compound & symmetry & functional & result \\
\hline
Er2Be2SiO7 & P-421m & r2SCANh & optical dielectric constant 3.29; min. optical phonon freq. (Γ point) 87 1/cm; highest Γ-point phonon frequency including LO–TO splitting 1125 1/cm \\
CrNb$_4$Si$_3$ & I4/mcm & Meep, on r2SCAN & wire-grid polarizer extinction ratio at 365 nm 35.4 dB; wire-grid transmission for the passed polarisation at 365 nm 64 % \\